Simulation summary

According to DFT-r2SCAN, Ba<sub>2</sub>GeS<sub>3</sub>F<sub>2</sub> (Pnma) has an E<sub>f</sub> of -2.45 eV/atom.